DFT results

TiP2O6F2 (P-3m1) | DFT (LDA) | computed band gap: 2.41 eV
tetragonal B2CS (I-42d) | DFT-PBEsol | median energy of the optical transitions: 7.141 eV
CaPtCuGa2 (I-4m2) | DFT-HSE06 (remark: doubtful: it includes the strain energy of another functional's geometry) | energy of formation: -0.60 eV per atom
AgFeY3, (010)-oriented slab, ~8 Å thick, indexed on the ordered crystal's axes, outermost Ag replaced by Zn | PBEsol+DMFT | largest lasting moment of a d shell in the paramagnet: 0.312 μB | largest instantaneous moment of a d shell: 1.793 μB | mass enhancement of the quasiparticles: 1.111
tetragonal RhV(110) (P4/mmm), 3.8-Å-thick slab | BEEF-vdW | work function: 4.65 eV
CrPd9Au2 (P4/mmm), neutral He interstitial, 24-atom cell | DFT-PBEsol (remark: not the ground state) | density of states within about 0.4 eV of the Fermi level: 1.148 states/eV per atom | spin polarisation near the Fermi level: 20.26 % | net spin moment of the cell: 5.332 μB | largest spin moment on one atom: 2.529 μB
cotunnite PbCl2 (Pnma), (001) surface, 5.0 Å film | DFT-r2SCAN | ionization potential: 7.65 eV
orthorhombic WVGeSi3 (Amm2), Mo at the W position, 1 in every 6 substituted | r²SCAN-L | density of states within about 0.4 eV of the Fermi level: 0.333 states/eV per atom
triclinic Al2ZnAu8 (P-1) | r²SCAN+SOC | density of states within about 0.4 eV of the Fermi level: 0.233 states/eV per atom
LaYAgAl (F-43m) | DFT-HSE06 | computed band gap: 0.00 eV
TaCoNiAl (F-43m) | HISS | computed band gap: 0.00 eV
B2 MnNi | PBEsol+DMFT | largest lasting moment of a d shell in the paramagnet: 3.638 μB | largest instantaneous moment of a d shell: 3.771 μB